| compound | space group | functional | result |
|---|---|---|---|
| Cr3V3B4 | Amm2 | r2SCAN | G 219 GPa; tensile modulus 526 GPa; ν 0.20; ρ 6.31 g cm⁻³; modulus of hydrostatic compression 293 GPa; universal anisotropy index (5G_V/G_R + K_V/K_R − 6) 0.02 |
| AuNpN | P4/nmm | r2SCAN | average volume of gold atoms by Bader partitioning 25.1 Å3; average volume of neptunium atoms by Bader partitioning 17.7 Å3; average volume of nitrogen atoms by Bader partitioning 11.7 Å3 |